Computed values

Crystal	Symmetry	System	Theory	Remark	Average distance from the dopant site to its 8 nearest neighbors [angstrom]
HfS3	P21/m, No. 11	Te_{Hf}, 12.5% Te doping	HSE06+D3	doubtful: the cells may differ in a second way, such as a distortion that only some of them made, so their differences needn't come from the stated change	2.757